DFT results

Crystal & Symmetry & Method & Formation energy [eV per atom] \\
\hline
BC16NSi18 & Pm & r²SCAN & -0.30 \\